Calculated properties

monoclinic As2 Ga2 O1 Rb2 in C2/m
functional: LDA
formation enthalpy: -1.0 eV atom⁻¹

PbSnTe2 in Amm2
functional: r2SCAN+rVV10
formation enthalpy: -0.4 eV atom⁻¹

orthorhombic Cu1 Hf1 Ni1 Sn4 Zr1 in Pmm2
functional: MACE-MPA-0 (machine-learned potential)
formation enthalpy: -0.3 eV atom⁻¹

hexagonal Be1 Rb1 Sb1 in P63/mmc
functional: PBEsol
formation enthalpy: -0.2 eV atom⁻¹

trigonal Al2 Ca3 O9 Ti1 in P-3m1
functional: PBEsol
formation enthalpy: -2.9 eV atom⁻¹

Co5Ga3 in Cmmm
functional: MS0
remark: doubtful: it includes the strain energy of another functional's geometry
formation enthalpy: -0.4 eV atom⁻¹

orthorhombic Bi1 Lu5 S4 in Immm
functional: PET-OMAD-S (machine-learned potential)
formation enthalpy: -1.5 eV atom⁻¹

cubic ZrO2
functional: PBEsol
formation enthalpy: -3.5 eV atom⁻¹
expt.: ZrO2 (phase not stated): formation enthalpy = -1090 kJ/mol, or -3.78 eV/atom (298 K)

LiTaPtZn in F-43m
functional: PET-OMat-S (machine-learned potential)
formation enthalpy: -0.4 eV atom⁻¹

rhombohedral As2 Mg1 Sn2 in R-3m
functional: PET-MAD-S 1.6 (machine-learned potential)
formation enthalpy: -0.3 eV atom⁻¹

Ru2Si3Ge in Pn-3m
functional: r2SCAN
formation enthalpy: -0.1 eV atom⁻¹

tetragonal Ir2 Zn1 Zr2 in P4/mbm
functional: PBEsol
formation enthalpy: -0.6 eV atom⁻¹